Crystal; Case; Functional; Remark; QTAIM charge of the attacked Zr center [e]; QTAIM charge of the leaving O atom [e]; net Bader charge on the reacting molecule's attacking H [e]; net Bader charge on the transferring H [e]
glassy ZrO₂; reaction Zr-O + H2 → Zr-H + H-O of one molecule with one Zr-O bond, at one 2.13 Å bond picked as typical, with the attacked Zr bonded to 6 O, and the leaving O to 3 Zr at angles of 110° and 143° to the bond, with the molecule beside it, before it reacts; r2SCAN+rVV10; "a learned potential made the glass; other bonds change too"; 2.64; -1.30; 0.00; -0.01